Calculated properties

| Formula | Symmetry | Case | Method | Remark | Result |
|---|---|---|---|---|---|
| tetragonal Hf$_{4}$PtPd | P4/mmm | +2.4% strain applied along the [001] axis | HSE06 hybrid DFT | - | computed VBM–CBM gap 0.00 eV |
| TlAlPAs | P-4m2 | - | HSE06 hybrid DFT | - | computed VBM–CBM gap 0.87 eV |
| rhombohedral ZrNb$_{4}$VN$_{6}$ | R3 | - | HSE06 hybrid DFT | - | mean density of states in a window of roughly ±0.4 eV centred on E$_{F}$ 0.239 states/eV per atom |
| tetragonal CaZn$_{4}$Te$_{5}$ | I$\bar{4}$m2 | - | DFT (PBEsol) | - | harmonic average of the effective mass of holes over crystal directions 0.574 m0 |
| MgLaCo2P2 | P-3m1 | - | HSEsol | - | computed VBM–CBM gap 0.00 eV |
| orthorhombic Ba$_{4}$SeS$_{2}$Te | Pmmm | - | r2SCAN meta-GGA | - | longest S bond length in the first coordination shell 3.353 angstrom |
| La2Ag3NiAl2 | P3m1 | - | r2SCAN+rVV10 | doubtful: it includes the strain energy of another functional's geometry | formation energy per atom -0.31 eV atom⁻¹ |
| tetragonal SrFe$_{2}$PAs | I4mm | - | DFT (PBEsol) | - | bulk modulus B 91 GPa |
| rhombohedral In$_{4}$PBiSb$_{2}$ | R3m | - | HSE06 hybrid DFT | - | formation energy per atom -0.16 eV atom⁻¹ |
| tetragonal Fe$_{2}$CrCSn | P4/mmm | uniaxial [001] strain of +3%, laterally clamped | r2SCAN meta-GGA | - | average distance from each atom to its closest neighbor 2.142 angstrom; distance from iron to the closest atom in its first coordination shell 1.953 angstrom; longest Fe bond length in the first coordination shell 1.953 angstrom |
| NbVAg8 | Cmmm | - | DFT (PBEsol) | - | Debye temperature Θ$_{D}$ from the average sound velocity 251.8 K |
| InGa2P2As | Cm | - | DFT-LDA | doubtful: it includes the strain energy of another functional's geometry | formation energy per atom -0.30 eV atom⁻¹ |
| tetragonal Sc$_{2}$InYN$_{4}$ | P4mm | - | PET-MAD-S 1.6 (machine-learned potential) | without LO-TO splitting | highest-frequency Γ mode without LO–TO splitting 608 1/cm |
| Ba2CaRuO6 | I4/m | - | DFT-LDA | not the ground state | net magnetic moment μ 0.15 μB/atom |
| PdAuNiSn2 | P3m1 | -0.5% biaxial strain in the (10-10) plane | DFT (PBEsol) | - | mean density of states in a window of roughly ±0.2 eV centred on E$_{F}$ 0.411 states/eV per atom; energy relative to the unstrained structure 0.323 meV per atom; mean biaxial stress (tension positive) -0.469 GPa |
| rhombohedral AgAlTe$_{2}$ | R$\bar{3}$m | - | DFT (PBEsol) | - | density 6.816 g cm⁻³; average distance from each atom to its closest neighbor 2.848 angstrom; a 4.040 angstrom; cell length c 20.16 angstrom; average Ag-site bond length (6 nearest neighbors) 2.931 angstrom |